DFT results

Formula & Space group & System & Theory & Bandgap (GGA-PBE) [eV] \\
\hline
As1 B1 Si8 & P1 & compare: mixture & PBE & 0.37 \\
Be1 Ca1 Ge1 & P4/nmm & compare: mixture & PBE & 0.00 \\